DFT results

- hexagonal close-packed Lu: MACE-MPA-0 (machine-learned potential) lowest Γ-point phonon frequency excluding acoustic modes (imaginary reported as negative) 52.51 cm⁻¹
- In3Ga2PSb4 [#160]: PET-OMAD-S (machine-learned potential) lowest Γ-point phonon frequency excluding acoustic modes (imaginary reported as negative) 26.68 cm⁻¹
- RbCd2AsS [#119]: PBE+D3(BJ)+U lowest Γ-point phonon frequency excluding acoustic modes (imaginary reported as negative) 10.88 cm⁻¹
- SiSn [#186]: GFN1-xTB (tight binding) lowest Γ-point phonon frequency excluding acoustic modes (imaginary reported as negative) 24.85 cm⁻¹
- CuAu-I ordered InGaAs2 [#115], +1.5% biaxial strain in the (001) plane: PET-MAD-S 1.6 (machine-learned potential) lowest Γ-point phonon frequency excluding acoustic modes (imaginary reported as negative) 68.35 cm⁻¹
- Na3NbO8 [#121]: PBEsol lowest Γ-point phonon frequency excluding acoustic modes (imaginary reported as negative) -82.50 cm⁻¹
- ferroelectric LiTaO3 [#161]: PBE lowest Γ-point phonon frequency excluding acoustic modes (imaginary reported as negative) 134.0 cm⁻¹
- 2H-SiC [#186], +2.4% biaxial strain in the (10-10) plane, other dimensions held: GFN1-xTB (tight binding) lowest Γ-point phonon frequency excluding acoustic modes (imaginary reported as negative) 236.1 cm⁻¹
- CaSrHf2O6 [P4/mmm], at 3 GPa: PET-OMat-S (machine-learned potential) lowest Γ-point phonon frequency excluding acoustic modes (imaginary reported as negative) -128.6 cm⁻¹
- InGaTe2 [#123]: r2SCAN lowest Γ-point phonon frequency excluding acoustic modes (imaginary reported as negative) 31.05 cm⁻¹
- HfTe2 [#164]: optB88-vdW lowest Γ-point phonon frequency excluding acoustic modes (imaginary reported as negative) 93.96 cm⁻¹
- matlockite-type PbFI: r2SCAN lowest Γ-point phonon frequency excluding acoustic modes (imaginary reported as negative) 35.98 cm⁻¹, mean electronic dielectric constant ε∞ 5.137, polarization-averaged long-wavelength refractive index 2.267